Simulation summary

According to r2SCAN with HSE06 band edges, a Mn dopant on a Hf site in HfSnO4 (Cmmm) (in the growth limit that most favours this defect) (remark: further charges may be stable) has an energy of formation for net charge +3 with the electron chemical potential at the VBM of 0.78 eV, an energy of formation for net charge +1 with the electron chemical potential at the VBM of 0.75 eV, an energy of formation for net charge 0 with the electron chemical potential at the VBM of 0.63 eV, an energy of formation for net charge -1 with the electron chemical potential at the VBM of 3.39 eV and an energy of formation for net charge -2 with the electron chemical potential at the VBM of 6.81 eV.
At the r2SCAN with HSE06 band edges level, Ca on La's site in La2MgGeO6 (R-3) (in the growth that favours it most) shows an energy of formation for net charge 0 with the electron chemical potential at the VBM of 1.74 eV.
At the r2SCAN with HSE06 band edges level, Ba on Pt's site in Ba5Pt2O9 (P321) (site 2d at 1/3 2/3 0.9, in the growth that favours it most) shows an energy of formation for net charge -1 with the electron chemical potential at the VBM of 4.77 eV and an energy of formation for net charge -2 with the electron chemical potential at the VBM of 5.93 eV.
According to r2SCAN with HSE06 band edges, a vacancy on the O sublattice in AgZnPO4 (silver zinc phosphate) (P2_1/c) (Wyckoff position 4e (0.35, 0.67, 0.12), at the chemical potential limit most favorable to the defect) (remark: further charges may be stable) has an energy of formation for net charge +2 with the electron chemical potential at the VBM of 0.13 eV.
At the r2SCAN with HSE06 band edges level, the O self-interstitial in geikielite (magnesium metatitanate) (in the growth limit that most favours this defect) (remark: further charges may be stable) shows an energy of formation for net charge +4 with the electron chemical potential at the VBM of -0.32 eV, an energy of formation for net charge +3 with the electron chemical potential at the VBM of -0.15 eV and an energy of formation for net charge +2 with the electron chemical potential at the VBM of 0.77 eV.
According to r2SCAN with HSE06 band edges, an Al dopant on a Hf site in CaHfTi2O7 (P-1) (Wyckoff 2i, x = 0.5, y = 0.76, z = 0.97, growth conditions giving the defect its lowest formation energy) has an energy of formation for net charge +3 with the electron chemical potential at the VBM of -1.64 eV, an energy of formation for net charge +2 with the electron chemical potential at the VBM of -0.55 eV and an energy of formation for net charge -1 with the electron chemical potential at the VBM of 3.46 eV.
At the r2SCAN with HSE06 band edges level, a vanadium dopant on a Ga site in Ga2Si2O7 (P2_1/c) (in the growth limit that most favours this defect) shows an energy of formation for net charge 0 with the electron chemical potential at the VBM of 0.26 eV.
At the r2SCAN with HSE06 band edges level, a Pb dopant on a Bi site in kyawthuite (bismuth antimonate) (C2/c) (in the growth limit that most favours this defect) shows an energy of formation for net charge 0 with the electron chemical potential at the VBM of 1.42 eV.
According to r2SCAN with HSE06 band edges, a Nb dopant on a Ti site in orthorhombic Y2TiO5 (Pnma) (in the growth limit that most favours this defect) has an energy of formation for net charge +1 with the electron chemical potential at the VBM of -3.39 eV, an energy of formation for net charge 0 with the electron chemical potential at the VBM of 0.96 eV and an energy of formation for net charge -1 with the electron chemical potential at the VBM of 5.91 eV.
At the r2SCAN with HSE06 band edges level, a La dopant on a Hg site in Na2HgO2 (I4/mmm) (in the growth limit that most favours this defect) (remark: further charges may be stable) shows an energy of formation for net charge +1 with the electron chemical potential at the VBM of 1.25 eV.
According to r2SCAN with HSE06 band edges, Sn vacancy in α-PbO2-type SnO2 (Pbcn) (in the growth that favours it most) has an energy of formation for net charge +4 with the electron chemical potential at the VBM of 3.92 eV and an energy of formation for net charge +3 with the electron chemical potential at the VBM of 4.43 eV.
According to r2SCAN with HSE06 band edges, a Ti dopant on a Nb site in LuNbO4 (lutetium orthoniobate) (P2/c) (in the growth limit that most favours this defect) has an energy of formation for net charge 0 with the electron chemical potential at the VBM of 1.56 eV and an energy of formation for net charge -1 with the electron chemical potential at the VBM of 2.60 eV.
According to r2SCAN with HSE06 band edges, La on the Ba site in Ba2LaSbO6 (R-3) (in the growth limit that most favours this defect) (remark: further charges may be stable) has an energy of formation for net charge +1 with the electron chemical potential at the VBM of -2.24 eV and an energy of formation for net charge -1 with the electron chemical potential at the VBM of 6.41 eV.
According to r2SCAN with HSE06 band edges, interstitial Ba in Ba2NH (R-3m) (in the growth that favours it most) has an energy of formation for net charge +2 with the electron chemical potential at the VBM of -0.17 eV, an energy of formation for net charge +1 with the electron chemical potential at the VBM of 1.28 eV, an energy of formation for net charge 0 with the electron chemical potential at the VBM of 2.93 eV, an energy of formation for net charge -1 with the electron chemical potential at the VBM of 5.12 eV and an energy of formation for net charge -2 with the electron chemical potential at the VBM of 7.18 eV.
According to r2SCAN with HSE06 band edges, the Zn self-interstitial in smithsonite (zinc(II) carbonate) (R-3c) (in the growth limit that most favours this defect) (remark: further charges may be stable) has an energy of formation for net charge +1 with the electron chemical potential at the VBM of 1.30 eV.
At the r2SCAN with HSE06 band edges level, an As dopant on a Dy site in Dy2O3 (dysprosium(III) oxide) (Ia-3) (lattice site 8a (0 0 0), growth environment most favourable for its incorporation) shows an energy of formation for net charge +1 with the electron chemical potential at the VBM of -0.22 eV.
At the r2SCAN+rVV10 with HSE06 band edges level, a Mg dopant on an Ac site in Rb3Ac2BiS6 (C2/m) (in the growth limit that most favours this defect) shows an energy of formation for net charge +3 with the electron chemical potential at the VBM of -1.01 eV.
According to r2SCAN+rVV10 with HSE06 band edges, Mn on In's site in InAlSb2 (R3m) (in the growth that favours it most) (remark: further charges may be stable) has an energy of formation for net charge -1 with the electron chemical potential at the VBM of 1.10 eV.
According to r2SCAN+rVV10 with HSE06 band edges, F on the N site in PNF2 (Cmc2_1) (in the growth limit that most favours this defect) (remark: further charges may be stable) has an energy of formation for net charge +1 with the electron chemical potential at the VBM of -0.34 eV and an energy of formation for net charge 0 with the electron chemical potential at the VBM of 1.31 eV.
According to r2SCAN+rVV10 with HSE06 band edges, a vacancy on the W sublattice in 2H-tungsten disulphide (in the growth limit that most favours this defect) has an energy of formation for net charge -2 with the electron chemical potential at the VBM of 5.42 eV, an energy of formation for net charge -3 with the electron chemical potential at the VBM of 7.01 eV and an energy of formation for net charge -4 with the electron chemical potential at the VBM of 9.06 eV.
According to r2SCAN with HSE06 band edges, a Gd dopant on a Hf site in ordered Hf0.75Ti0.25O2 (P-1) (Wyckoff 2i, x = 0.22, y = 0.29, z = 0.48, growth conditions giving the defect its lowest formation energy) has an energy of formation for net charge -1 with the electron chemical potential at the VBM of 3.17 eV.
At the r2SCAN with HSE06 band edges level, a Hf dopant on a Sc site in zircon-type scandium orthophosphate (I4_1/amd) (in the growth limit that most favours this defect) (remark: further charges may be stable) shows an energy of formation for net charge +1 with the electron chemical potential at the VBM of -3.88 eV and an energy of formation for net charge 0 with the electron chemical potential at the VBM of 1.83 eV.
According to r2SCAN with HSE06 band edges, Ba on In's site in Ba3In2O6 (I4/mmm) (in the growth that favours it most) (remark: further charges may be stable) has an energy of formation for net charge -1 with the electron chemical potential at the VBM of 2.94 eV.
According to r2SCAN with HSE06 band edges, a Mo dopant on a vanadium site in V2O5 (vanadia) (Cc) (lattice site 4a (0.2 0.27 0.71), growth environment most favourable for its incorporation) (remark: further charges may be stable) has an energy of formation for net charge +1 with the electron chemical potential at the VBM of -2.37 eV.
According to r2SCAN with HSE06 band edges, O on the F site in Mg2(SeO3)F2 (Pnma) (in the growth limit that most favours this defect) has an energy of formation for net charge +1 with the electron chemical potential at the VBM of -0.19 eV.
At the r2SCAN with HSE06 band edges level, an Al dopant on a Mg site in gamma-dimagnesium silicate (in the growth limit that most favours this defect) (remark: further charges may be stable) shows an energy of formation for net charge +1 with the electron chemical potential at the VBM of -3.66 eV and an energy of formation for net charge 0 with the electron chemical potential at the VBM of 2.82 eV.
At the r2SCAN with HSE06 band edges level, Mg on the Ge site in clinoenstatite-type magnesium metagermanate (in the growth limit that most favours this defect) shows an energy of formation for net charge +2 with the electron chemical potential at the VBM of 3.73 eV, an energy of formation for net charge +1 with the electron chemical potential at the VBM of 3.85 eV, an energy of formation for net charge -1 with the electron chemical potential at the VBM of 5.47 eV and an energy of formation for net charge -2 with the electron chemical potential at the VBM of 8.13 eV.
According to r2SCAN with HSE06 band edges, a vanadium dopant on a Mg site in BiMg2O2(PO4) (Pnma) (Wyckoff 4c, x = 0.41, y = 0.25, z = 0.8, in the chemical potential limit that most favors the defect) has an energy of formation for net charge +3 with the electron chemical potential at the VBM of -4.76 eV, an energy of formation for net charge +2 with the electron chemical potential at the VBM of -3.28 eV, an energy of formation for net charge +1 with the electron chemical potential at the VBM of -1.11 eV, an energy of formation for net charge 0 with the electron chemical potential at the VBM of 2.25 eV and an energy of formation for net charge -1 with the electron chemical potential at the VBM of 7.47 eV.
According to r2SCAN with HSE06 band edges, Y on Ba's site in BaAu2O4 (I41/a) (in equilibrium with the phases into which the crystal would decompose) (remark: further charges may be stable) has an energy of formation for net charge +1 with the electron chemical potential at the VBM of 0.06 eV.
According to r2SCAN with HSE06 band edges, a Cl dopant on an O site in Ge3O4 (P4_2/mbc) (Wyckoff site 8g, x = 0.33, y = 0.83, z = 0.25, growth conditions minimizing the defect's E_form) has an energy of formation for net charge +1 with the electron chemical potential at the VBM of 0.52 eV.
According to r2SCAN with HSE06 band edges, a La dopant on a Ba site in Ba3Bi2(PO4)4 (C2/c) (Wyckoff position 4e (0, 0.05, 0.25), at the chemical potential limit most favorable to the defect) has an energy of formation for net charge +1 with the electron chemical potential at the VBM of -2.78 eV, an energy of formation for net charge 0 with the electron chemical potential at the VBM of 1.09 eV and an energy of formation for net charge -1 with the electron chemical potential at the VBM of 5.56 eV.
At the r2SCAN with HSE06 band edges level, the N self-interstitial in spinel tin(IV) nitride (chemical potentials set by the host's decomposition products) (remark: further charges may be stable) shows an energy of formation for net charge +3 with the electron chemical potential at the VBM of 0.33 eV and an energy of formation for net charge +2 with the electron chemical potential at the VBM of 1.08 eV.